DFT results

When a two-dimensional crystal of monoclinic MoS₇SeW₃ (Pm) (2 monolayers) is calculated with r2SCAN+D3(BJ), the mean NN distance is 2.413 Å, the thickness between the outermost atoms is 9.588 Å and the average layer-to-layer distance is 6.276 Å.

When N on the O site (site 1 of 3) in monoclinic tribarium tungstate (P2₁/c) (8.33% N-doped) is calculated with PBEsol+SOC, the total spin magnetic moment of the cell is 1 μ_B, the largest on-site spin moment is 0.509 μ_B and the largest magnitude of the atomic orbital moment μ_L is 0.002 μ_B.

When the (11-20) surface of YSiO (R-3m) (3.8 Å film) is calculated with DFT-PBEsol, the ionization energy is 3.64 eV.

When Zn on the Ni site in rhombohedral BiF₆Ni (R-3) (1 in every 4 substituted) is calculated with MS0, the N(E) within ~0.4 eV of E_F is 0.159 states/eV per atom.

When trigonal CuSnZr (P31m) is calculated with DFT (r2SCAN), the lattice constant a is 6.553 Å and the lattice parameter c is 4.572 Å.

When trigonal FrLi₃S₂ (P-3m1) is calculated with DFT-PBEsol, the heat of formation is -0.98 eV atom⁻¹.

We ran rVV10 on Cr on the Mo site (site 2 of 2) in orthorhombic Mo₂S₈TaV (Pmm2) (1 in every 4 substituted) and found that its N(E) within ~0.4 eV of E_F is 0.532 states/eV per atom, its degree of spin polarisation around E_F is -7.93 %, its total spin magnetic moment of the cell is 0.836 μ_B and its largest on-site spin moment is 1.061 μ_B.

We ran DFT (r2SCAN) on Pb substituting for Co in CuCoGaO4 (Imma) (1 in 4) (remark: not the ground state; doubtful) and found that its N(E) within ~0.4 eV of E_F is 0.278 states/eV per atom, its degree of spin polarisation around E_F is -83.93 % and its total spin magnetic moment of the cell is 15.07 μ_B.

We ran DFT (r2SCAN) on Cs2IrCl4Br2 (I4/mmm) and found that its net spin moment is 0.11 Bohr magnetons per atom.

When the (1 0 0) facet of orthorhombic AlAsInP (Pmm2) (10.2-Å-thick slab) is calculated with DFT-PBEsol, the calculated smallest direct gap is 1.283 eV.

We ran DFT (r2SCAN) on the (0 1 0) facet of monoclinic CaCuTe₃Y (P2₁/m) (4.2-Å-thick slab) and found that its ionization energy is 5.15 eV.

We ran MS0 on monoclinic Al₄GaInSe₆ (Cm) (remark: doubtful: it includes the strain energy of another functional's geometry) and found that its ΔH_mix relative to GaAl₂Se₃ (C2/m) and InAl₂Se₃ (C2/m) is 1.958 meV per atom.

We ran DFT (LDA) on cubic C₂N₄Si (Pn-3m) and found that its calculated largest E_g near the Fermi energy is 4.249 eV and its calculated electronic gap between occupied and empty levels is 4.249 eV.

When the (1 1 1) facet of cubic GaTi₃ (Pm-3m) (9.2-Å-thick slab) is calculated with HISS, the N(E) within ~0.2 eV of E_F is 0.768 states/eV per atom.

We ran MS-PBEl on monoclinic B₂TaW (Pm) and found that its N(E) within ~0.4 eV of E_F is 0.327 states/eV per atom.

We ran DFT-PBEsol on Sb substituting for Se (next to 3 Cu and 1 Ge) in orthorhombic Cu2GeSe3 (Imm2) (1 in 15) (remark: doubtful: it relaxed to a cell whose proportions differ from the given one's by over 8%) and found that its N(E) within ~0.4 eV of E_F is 0.258 states/eV per atom.

We ran hybrid DFT (HSE06) on Cr on the Sc site in 2H-CuO₂Sc (25% Cr-doped) and found that its lattice constant a is 3.168 Å, its lattice parameter c is 11.35 Å, its average distance from the dopant site to its 6 nearest neighbors is 2.045 Å and its relative change in volume per atom is -3.526 %.

We ran hybrid DFT (HSE06) on a (100)-oriented slab of Cu₅NiPt₄ (thickness ≈ 13 Å, indices referred to the ordered cell, Co substituted for the outermost Cu) and found that its N(E) within ~0.2 eV of E_F is 0.255 states/eV per atom, its degree of spin polarisation around E_F is -17.46 % and its largest on-site spin moment is 2.537 μ_B.

We ran DFT (r2SCAN) on hexagonal EuPPd (P6₃/mmc) and found that its N(E) within ~0.4 eV of E_F is 2.092 states/eV per atom, its degree of spin polarisation around E_F is 87.43 % and its largest on-site spin moment is 6.732 μ_B.

We ran hybrid DFT (HSE06) on the (1 1 0) facet of tetragonal Ag₂As₂Si (I-42d) (9.6-Å-thick slab) and found that its calculated smallest direct gap is 1.602 eV.

When a neutral Sn-on-Ag antisite (site 4 of 7) in Ag14SnGe (Amm2) (32-atom cell, from the pure elements) is calculated with hybrid DFT (HSE06) (remark: doubtful: it includes the strain energy of another functional's geometry), the E_f is 0.09 eV.

We ran DFT (r2SCAN) on a two-dimensional crystal of monoclinic GeI₄Pb (C2/m) (4 monolayers) and found that its calculated smallest direct gap is 2.454 eV.

We ran N12-SX on a sheet of SrS2O6 (R3) (3 layers) (remark: doubtful: the cells may differ in a second way, such as a distortion that only some of them made, so their differences needn't come from the stated change) and found that its calculated electronic band gap is 7.48 eV.

When orthorhombic F₁₄In₂Lu₃Sc (Imm2) is calculated with DFT (r2SCAN), the threshold energy for strong absorption (10 per micrometer) is 4.832 eV, the reflectance (589 nm) is 6.536 %, the refractive index at 589 nm is 1.687, the k at 589 nm is 0.000, the refractive index at 193 nm is 1.125 and the k at 193 nm is 0.600.

We ran DFT-PBEsol on the (1 1 0) facet of quaternary Heusler CoMnRhSn (8.6-Å-thick slab) and found that its net spin moment is 1.20 Bohr magnetons per atom.

When the (110) surface of Sc5ZrIn4 (P4/mmm) (9.3 Å film) is calculated with DFT (r2SCAN), the surface formation energy is 1.11 J/m^2.

We ran SevenNet-l3i5 (machine-learned potential) on a neutral vacant Pt site in tetragonal Ga₂InLaPt (P4/nmm) (supercell size: 30 atoms, reference: pure elements) and found that its E_f is 1.33 eV.

When O on the N site in tetragonal LaN₂Rh₂Sr (P-4m2) (1 in every 8 substituted) is calculated with DFT (r2SCAN), the substitution energy E_sub is -2.17 eV.

We ran HISS on the (1 0 0) facet of monoclinic AlN₆Sc₄Y (C2/m) (9.5-Å-thick slab) (remark: doubtful: it includes the strain energy of another functional's geometry) and found that its surface formation energy is 2.91 J/m^2.

We ran DFT-PBEsol on the (1 1 0) facet of tetragonal Co₄Fe₅ (I4/mmm) (5.9-Å-thick slab) and found that its surface formation energy is 2.73 J/m^2.

When trigonal In₄SSe₃ (P3m1) is calculated with r2SCAN+D3(BJ), the calculated largest E_g near the Fermi energy is 0.896 eV and the calculated electronic gap between occupied and empty levels is 0.896 eV.

When Ni on the Ir site in cubic H₆IrNaPb (F-43m) (1 in every 4 substituted) is calculated with LDA+SOC (remark: doubtful), the total spin magnetic moment of the cell is 0.041 μ_B and the largest on-site spin moment is 0.008 μ_B.